Calculated properties

Calculations on In3Al2N5 [#119] with hybrid DFT (HSE06) yield a calculated bandgap of 1.54 eV. Measurements on Al0.40In0.60N (alloy, P63mc) find an optical gap of 2.3 eV (film, 298 K, apparent gap, high residual carrier concentration, optical transmittance).